Calculated properties

Task: estimate the r2SCAN+U result for Ca8La8Mn7Fe8RhO48 (space group P1).
Answer: bulk modulus 185 GPa

Q: What does DFT-r2SCAN give for Sn8Ge15VO48 (space group P1)?
A: The bulk modulus is 78 GPa.

Q: What does DFT-r2SCAN give for ScCo3Si2 (space group P6/mmm)?
A: The bulk modulus is 195 GPa.

Q: What does DFT-r2SCAN give for Ca5Ru19P12 (space group P-62m, hexagonal)?
A: The bulk modulus is 201 GPa.